- LaNi2Zn5 [Immm]: r²SCAN mean atomic volume 16.2 Å3/atom
- Na2CaUF8 [I-4m2]: r2SCAN+U mean atomic volume 13.6 Å3/atom
- Ag3SF [P21/c, monoclinic]: r²SCAN mean atomic volume 17.3 Å3/atom
- TiNb5 [C2/m]: r²SCAN mean atomic volume 17.9 Å3/atom
- Ni3Pt4Si [I4/mmm]: r²SCAN mean atomic volume 13.2 Å3/atom
- MoTa2B2 [P4/mbm, tetragonal]: r²SCAN mean atomic volume 12.1 Å3/atom
- Ir2RhMg5 [Pbam, orthorhombic]: r²SCAN mean atomic volume 15.8 Å3/atom
- TiBaTl2S4 [Pmn21, orthorhombic]: r2SCAN+rVV10 mean atomic volume 30.6 Å3/atom